DFT results

- Cs3TiF7 in P4/mbm, +2.4% (001) biaxial strain, out-of-plane dimension fixed: PBE calculated band gap Eg 3.19 eV
- CsCl-type cesium auride in Pm-3m: PBE harmonic mean of the directional hole effective masses 0.232 m₀